formula	space group	functional	result	observed
RbHgBrCl2	#63	r²SCAN+rVV10 shifted to the HSE06 gap	refractive index at long wavelengths 1.87; electronic permittivity 3.50; refractive index at 589 nm 1.94; birefringence at long wavelengths 0.038; birefringence at 589 nm 0.017; Abbe number 17	-
FeBO3	P21/c	r²SCAN+U shifted to the HSE06 gap	refractive index at long wavelengths 1.88; electronic permittivity 3.55; refractive index at 589 nm 1.95; birefringence at long wavelengths 0.155; birefringence at 589 nm 0.182; Abbe number 17	FeBO3 (calcite type, R-3c): refractive index 2.1 (single crystal, at 525 nm)
RbFeBr3	#15	r²SCAN+U+rVV10 shifted to the HSE06 gap	refractive index at long wavelengths 1.85; electronic permittivity 3.43; refractive index at 589 nm 1.90; birefringence at long wavelengths 0.039; birefringence at 589 nm 0.048; Abbe number 26	-
(NH4)2Cu(PO3F)2·2H2O	#12	r²SCAN+rVV10 shifted to the HSE06 gap	refractive index at long wavelengths 1.51; electronic permittivity 2.28; refractive index at 589 nm 1.52; birefringence at long wavelengths 0.053; birefringence at 589 nm 0.057; Abbe number 78	-
Ag2MgSiS4	#121	r²SCAN shifted to the HSE06 gap	refractive index at long wavelengths 2.28; electronic permittivity 5.19; refractive index at 589 nm 2.38; birefringence at long wavelengths 0.103; birefringence at 589 nm 0.117; onset of direct absorption at 1 per μm 2.79 eV	-
BaZrTe3	#62	r²SCAN+rVV10 shifted to the HSE06 gap	refractive index at long wavelengths 3.96; electronic permittivity 15.6; refractive index at 589 nm 3.99; birefringence at long wavelengths 1.123; birefringence at 589 nm 1.262; onset of direct absorption at 1 per μm 0.35 eV	-
TaTcS4	#6	r²SCAN+rVV10 shifted to the HSE06 gap	refractive index at long wavelengths 3.42; electronic permittivity 11.7; refractive index at 589 nm 4.13; birefringence at long wavelengths 0.802; birefringence at 589 nm 1.886; onset of direct absorption at 1 per μm 1.86 eV	-
NiCoCrO4	#91	r²SCAN+U shifted to the HSE06 gap	refractive index at long wavelengths 2.53; electronic permittivity 6.38; refractive index at 589 nm 3.10; birefringence at long wavelengths 0.088; birefringence at 589 nm 0.098; onset of direct absorption at 1 per μm 1.77 eV	-
AcBS3	#33	r²SCAN shifted to the HSE06 gap	refractive index at long wavelengths 2.30; electronic permittivity 5.28; refractive index at 589 nm 2.39; birefringence at long wavelengths 0.093; birefringence at 589 nm 0.101; Abbe number 19	-
In5Cl9	R-3c	r²SCAN+rVV10 shifted to the HSE06 gap	refractive index at long wavelengths 2.04; electronic permittivity 4.15; refractive index at 589 nm 2.11; birefringence at long wavelengths 0.013; birefringence at 589 nm 0.011; Abbe number 19	-
Ca(NH2)2	#14	r²SCAN shifted to the HSE06 gap	refractive index at long wavelengths 1.66; electronic permittivity 2.75; refractive index at 589 nm 1.68; birefringence at long wavelengths 0.023; birefringence at 589 nm 0.025; Abbe number 42	-
KPbVO4	#62	r²SCAN shifted to the HSE06 gap	refractive index at long wavelengths 2.04; electronic permittivity 4.16; refractive index at 589 nm 2.10; birefringence at long wavelengths 0.009; birefringence at 589 nm 0.013; Abbe number 23	-
ScUO4	P21/c	r²SCAN+U shifted to the HSE06 gap	refractive index at long wavelengths 2.07; electronic permittivity 4.29; refractive index at 589 nm 2.12; birefringence at long wavelengths 0.162; birefringence at 589 nm 0.172; Abbe number 32	-
LiNdTi2O6	#26	r²SCAN shifted to the HSE06 gap	refractive index at long wavelengths 2.17; electronic permittivity 4.71; refractive index at 589 nm 2.23; birefringence at long wavelengths 0.088; birefringence at 589 nm 0.097; Abbe number 26	-
RaLa2FeS5	I4/mcm	r²SCAN shifted to the HSE06 gap	refractive index at long wavelengths 3.02; electronic permittivity 9.15; birefringence at long wavelengths 1.372; birefringence at 589 nm 2.111; onset of direct absorption at 1 per μm 1.58 eV; calculated onset above band gap 0.14 eV	-
Li3MnO2F2	#65	r²SCAN+U shifted to the HSE06 gap	refractive index at long wavelengths 1.72; electronic permittivity 2.97; refractive index at 589 nm 1.75; birefringence at long wavelengths 0.291; birefringence at 589 nm 0.323; Abbe number 36	-
Sr3CuPtO6	#15	r²SCAN shifted to the HSE06 gap	refractive index at long wavelengths 2.04; electronic permittivity 4.17; refractive index at 589 nm 2.10; birefringence at long wavelengths 0.132; birefringence at 589 nm 0.164; Abbe number 23	-
Cs2LiLaI6	#164	r²SCAN+rVV10 shifted to the HSE06 gap	refractive index at long wavelengths 1.95; electronic permittivity 3.80; refractive index at 589 nm 2.02; birefringence at long wavelengths 0.014; birefringence at 589 nm 0.016; Abbe number 18	-
NH4Y(SO4)2·H2O	#14	r²SCAN shifted to the HSE06 gap	refractive index at long wavelengths 1.60; electronic permittivity 2.56; refractive index at 589 nm 1.61; birefringence at long wavelengths 0.024; birefringence at 589 nm 0.026; Abbe number 76	-
NbHSe2	#160	r²SCAN+rVV10 shifted to the HSE06 gap	refractive index at long wavelengths 3.31; electronic permittivity 10.9; refractive index at 589 nm 3.75; birefringence at long wavelengths 0.320; birefringence at 589 nm 0.484; onset of direct absorption at 1 per μm 2.60 eV	-
C16H12Cd3N2O16	#2	r²SCAN+rVV10 shifted to the HSE06 gap	refractive index at long wavelengths 1.77; electronic permittivity 3.12; refractive index at 589 nm 1.81; birefringence at long wavelengths 0.285; birefringence at 589 nm 0.318; Abbe number 26	-
CsEr6CI12	#148	r²SCAN+rVV10 shifted to the HSE06 gap	refractive index at long wavelengths 2.63; electronic permittivity 6.91; refractive index at 589 nm 2.72; birefringence at long wavelengths 0.162; birefringence at 589 nm 0.094; onset of direct absorption at 1 per μm 0.97 eV	-
Sr3GeP4	#62	r²SCAN+rVV10 shifted to the HSE06 gap	refractive index at long wavelengths 3.31; electronic permittivity 10.9; refractive index at 589 nm 3.56; birefringence at long wavelengths 0.598; birefringence at 589 nm 1.177; onset of direct absorption at 1 per μm 1.35 eV	-
NaCr2Cl6	C2/m	r²SCAN+U shifted to the HSE06 gap	refractive index at long wavelengths 2.68; electronic permittivity 7.19; refractive index at 589 nm 1.88; birefringence at long wavelengths 1.852; birefringence at 589 nm 0.275; onset of direct absorption at 1 per μm 0.56 eV	-